First-principles data

We ran HSE06 on Se vacancy in CaMgSe2 in R-3m (remark: further charges may be stable) and found that its (2+/+) CTL above the VBM is 1.73 eV, its (2+/+) CTL below the CBM is 1.64 eV, its (+/0) CTL above the VBM is 2.34 eV and its (+/0) CTL below the CBM is 1.03 eV.

We ran r2SCAN on Zn$_4$B$_6$O$_{13}$ in I-43m and found that its d$_{NN}$(B–O) is 1.47 Å and its d$_{NN}$(Zn–O) is 1.96 Å.

We ran r2SCAN+rVV10 on the (01-12) surface of La8IrSe4S3 in R-3m (ending in La4IrSe2S over La4Se2S2) and found that its workfunction is 2.77 eV.

We ran r2SCAN with HSE06 band edges on a B atom occupying an O lattice site in monoclinic ZrO$_2$ in P2$_1$/c (4e (0.43, 0.17, 0.66)) (remark: further charges may be stable) and found that its E$_{ZPL}$ (hole capture, initial charge +1) is 3.48 eV, its relaxation energy for hole capture in charge state +1 is 0.82 eV, its average vibrational quantum for hole capture by a center of charge +1 is 68 meV, its lower-bound Huang-Rhys factor for capture of a hole by the defect with charge +1 is 12.0, its classical NMP hole-capture barrier (initial charge state +1) is 2.15 eV and its peak photon energy emitted if hole capture by the +1 charge state is radiative is 2.66 eV.